Calculated properties

According to optB88-vdW, Pd2Sn (Pnma) has an average DOS within approximately ±0.4 eV of the Fermi level of 0.358 states/eV per atom.